Calculated properties

CaTlSeI (R3m) by LDA => lowest Γ-point phonon frequency excluding acoustic modes (imaginary reported as negative) 51.21 cm-1, average high-frequency dielectric constant 6.218, long-wavelength index of refraction (isotropic average) 2.494, birefringence (ne − no) 0.092
O4SiZn2 (I-42m) by PBEsol => lowest Γ-point phonon frequency excluding acoustic modes (imaginary reported as negative) 138.2 cm-1, average high-frequency dielectric constant 3.288, isotropic average of the lattice thermal conductivity tensor at 300 K 18.36 W m-1 K-1, in-plane (⊥ c) lattice thermal conductivity at 300 K 15.97 W m-1 K-1, c-axis phonon thermal conductivity κph at T = 300 K 23.15 W m-1 K-1, Tr(κL)/3 at 300 K with zero isotopic mass variance 19.18 W m-1 K-1